Simulation summary

Task: estimate the r2SCAN result for a neutral O interstitial in SnGe6Si3 in R3m (30-atom cell).
Answer: density of states within about 0.4 eV of the Fermi level 0.044 states/eV per atom

Q: What does vdW-DF-cx give for a Sn-for-Ge substitution (site 2 of 2) in trigonal C3Ge2Pb in #156 (1 of 8 replaced)?
A: The density of states within about 0.4 eV of the Fermi level is 0.144 states/eV per atom.

Task: estimate the vdW-DF-cx result for CsCrS2 in R-3m.
Answer: theoretical widest gap near the Fermi level 0.901 eV and theoretical gap between filled and empty levels 0.901 eV

Q: What does PET-MAD-S 1.6+D3(BJ) (machine-learned potential) give for rhombohedral HfS6TiZr in #146?
A: The lowest optical phonon at the zone centre (negative if imaginary) is 66.91 cm⁻¹.

Q: What does r2SCAN give for a Zn-for-Al substitution (site 3 of 6) in trigonal Al2AsP in #156 (1 of 24 replaced)?
A: The lattice constant a is 3.926 Å, the lattice constant c is 19.48 Å, the mean distance from the doped site to its 4 nearest neighbours is 2.427 Å and the change in volume per atom is -0.142 %.

Task: estimate the LDA result for a Pb-for-Ga substitution in hexagonal GaInTe2 in #187 (1 of 8 replaced) (remark: doubtful: it includes the strain energy of another functional's geometry).
Answer: substitution energy 1.02 eV

Q: What does RPBE give for the (010) surface of Sc4AlN5 in Immm (8.9 Å film) (remark: doubtful: it includes the strain energy of another functional's geometry)?
A: The surface energy is 1.01 J/m2.

Q: What does PBE give for a (11-20)-oriented surface of WC-type MoP (6.5 Å thick film)?
A: The density of states within about 0.2 eV of the Fermi level is 0.759 states/eV per atom.

Task: estimate the HSE06 result for C in Fd-3m.
Answer: theoretical band gap 5.31 eV
In the lab, it shows a band gap of 5.3 eV (diamond, 298 K).

Task: estimate the r2SCAN result for I substituting for Te (site 3 of 5) in Ge2InSbTe5 in P3m1 (1 in 20) (remark: doubtful: it includes the strain energy of another functional's geometry).
Answer: substitution energy 0.02 eV

Q: What does PBE give for an Ag-for-Ni substitution in B19′ NiTi (biaxial ε_∥ = -1.5% on (010), 25% Ag)?
A: The lattice constant a is 2.883 Å, the lattice constant b is 4.319 Å, the lattice constant c is 4.849 Å, the mean distance from the doped site to its 11 nearest neighbours is 2.703 Å and the change in volume per atom is 5.721 %.

Task: estimate the PBE+D3 result for a neutral Mg-on-Au antisite defect in B2 AuMg in #221 (supercell size: 32 atoms, chemical potential limit: Mg-rich) (remark: doubtful: it includes the strain energy of another functional's geometry).
Answer: defect formation energy -0.60 eV

Q: What does PBEsol give for KScO2 in R-3m?
A: The energy of formation is -2.86 eV/atom.

Task: estimate the LDA result for rhombohedral Cu3S3SeTa in #160.
Answer: theoretical band gap 1.81 eV

Task: estimate the PBEsol result for a Cd-for-Al substitution (11-fold site) in trigonal Al3Pt2 in #164 ((0001)-oriented, in-plane biaxial strain of -0.8%, 1 of 27 sites doped).
Answer: lattice constant a 4.174 Å, lattice constant c 5.245 Å, mean distance from the doped site to its 11 nearest neighbours 2.848 Å and change in volume per atom 0.654 %

Q: What does rSCAN give for an atomically thin sheet of black As (2 ML)?
A: The electron affinity is 4.18 eV.

Task: estimate the rVV10 result for neutral interstitial O in rhombohedral Ag2Cl6Re in #148 (36-site supercell) (remark: not the ground state).
Answer: largest shift of a host atom 1.221 Å

Q: What does r2SCAN give for a (0 1 0)-oriented surface of orthorhombic Si3Sn in #42 (9.6 Å layer with hydrogen surface passivation)?
A: The distance between the film's outermost nuclei other than H is 8.320 Å and the shortest distance between two atoms other than H is 2.360 Å.

Task: estimate the PBE result for an As-for-Se substitution (next to 3 W) in trigonal S2Se2TaW in #156 (1 of 8 replaced) (remark: doubtful).
Answer: density of states within about 0.4 eV of the Fermi level 0.479 states/eV per atom

Q: What does PET-MAD-S 1.6 (machine-learned potential) give for a (1 1 0)-oriented surface of cubic Mo in #229 (17.9 Å thick film)?
A: The surface energy is 3.02 J/m2.
Experimentally, Mo (Im-3m) has a mean surface energy of 1.96 J/m² (at melting point).

Task: estimate the PET-OMat-S (machine-learned potential) result for tetragonal Li3PS4 in #121.
Answer: energy of formation -0.95 eV/atom

Task: estimate the PBE result for trigonal Al2C4Ta3Ti3 in #156.
Answer: energy of formation -0.75 eV/atom

Q: What does LDA give for tetragonal AlN4Sc2Y in #119 (remark: doubtful: the cell and its end members may not have kept one structure)?
A: The energy of mixing from YSc3N4 and YAl3N4 in the I4/mmm structure is 73.53 meV/atom.

Q: What does PW91 give for a Zr-for-Ti substitution (site 2 of 3) in orthorhombic Ge3Pt4SiTi4 in #38 (1 of 8 replaced) (remark: doubtful: it includes the strain energy of another functional's geometry)?
A: The substitution energy is -0.25 eV.